DFT results

Within rev-vdW-DF2, the reaction RuF* + H* → Ru* + HF* on Al-terminated RuAl(100) (remark: an earlier saddle may be higher) is found to have a Ru-F distance in the transition state (breaking bond) of 3.43 Å, a F-H distance in the transition state (forming bond) of 1.08 Å, a magnitude of the transition state's imaginary frequency (rigid slab) of 218 cm-1, a net Bader charge on the adsorbate in the transition state of -2.37 e and a zero-point correction to the forward barrier of -0.03 eV.